First-principles data

GaAlHgNi3 (Pmmm), -0.5% biaxial strain in the (001) plane by GGA-PBEsol => volume 12.8 Å³ per atom
MgPbSe2 (Cm) by WC (remark: doubtful: it includes the strain energy of another functional's geometry) => energy relative to the C2/m order -10.44 meV/atom
CuPtRhTi (Pmmm), at 4.5 GPa by r²SCAN => density of states within about 0.2 eV of the Fermi level 0.194 states/eV per atom, mean Fermi velocity 4.321 10⁵ m/s
HgVC4N4S4 (I-4) by HSE => calculated band gap 0.55 eV
PtHf3Se8 (P1) by r2SCAN+D3(BJ) => volume 24.3 Å³ per atom
Al4RhCo2 (R-3m) by HSE => volume 13.1 Å³ per atom
Al2PAs (Pmn2_1), +2.4% uniaxial strain along [010] by PBEsol+D3(BJ) => hole mass (harmonic mean over directions) 0.360 m_e
Zr3Fe2Cu (Cmmm), -1% biaxial strain in the (001) plane by GGA-PBEsol => density of states within about 0.2 eV of the Fermi level 0.733 states/eV per atom, energy relative to the unstrained cell 2.653 meV/atom, mean in-plane stress, positive in tension -2.480 GPa
Ti2Hf2CaSr2BaO12 (R3m) by DD-RSH-CAM => calculated smallest direct gap 5.195 eV
WZr2Si2 (P4/mbm) by RPA@r2SCAN => formation energy -0.73 eV per atom
Cu3SbTe4 (I-42m), +3% biaxial strain in the (001) plane by PET-OMat-S (machine-learned potential) => energy relative to the unstrained cell 6.620 meV/atom, mean in-plane stress, positive in tension 1.297 GPa
In2CoSc3 (P4/mmm), at 10 GPa by r²SCAN (remark: doubtful) => largest spin moment on one atom 1.258 μB
Rh4Ga3Ge (R3) by MACE-MPA-0 (machine-learned potential) => elastic constant C44 66.81 GPa, Poisson's ratio (Hill average) 0.305, longitudinal speed of sound in a polycrystal 5.057 km/s, transverse speed of sound in a polycrystal 2.681 km/s, elastic Debye temperature 365.9 K
AuRbC2 (P4/mmm) by HSE => elastic constant C33 368.0 GPa, elastic constant C44 1.33 GPa, Poisson's ratio (Hill average) 0.290
Hf3Pt2NiSi3 (P3m1) by PBEsol+DMFT => largest lasting moment of a d shell in the paramagnet 0.000 μB, largest instantaneous moment of a d shell 1.020 μB
ZrPo (P6_3/mmc), +1% uniaxial strain along [1-100] by GGA-PBEsol (remark: without LO-TO splitting) => highest zone-center phonon frequency 175 cm⁻¹
VZrHf2N4 (Pmmm), at 9 GPa by HSE => volume 10.9 Å³ per atom
TeOBr4 (I4/m), on the lattice of WOBr4 by r2SCAN+rVV10 => mean distance to the nearest neighbour 2.333 Å, mean distance from the Te site to its 2 nearest neighbours 1.919 Å
ZnCdS4 (P21/c) by GGA-PBEsol => hole mass (harmonic mean over directions) 0.445 m_e, shear modulus (Hill average) 31.38 GPa, Young's modulus (Hill average) 82.57 GPa, Poisson's ratio (Hill average) 0.316, longitudinal speed of sound in a polycrystal 5.082 km/s
InPd4Co (Cmmm) by PET-OMat-S (machine-learned potential) => lowest optical phonon at the zone centre (negative if imaginary) 112.5 cm⁻¹
Ir3TiAl4 (P2/m) by DFT-LDA => density of states within about 0.2 eV of the Fermi level 0.459 states/eV per atom
Mg3Ni (Pm-3m) by LDA (VWN) => density of states within about 0.2 eV of the Fermi level 0.425 states/eV per atom, mean Fermi velocity 7.504 10⁵ m/s
C12H4F4Cl2Se2 (P-1), -1.5% uniaxial strain along [010] by rVV10 (remark: doubtful) => mean electron effective mass 5.56 electron masses
Sn4Mn4YSm2 (Immm) by PET-OMat-S (machine-learned potential) (remark: without LO-TO splitting) => highest zone-center phonon frequency 212 cm⁻¹